Simulation summary

Na₂MnN [P4/nmm] by DFT-r2SCAN -> volume per atom 25 Å3/atom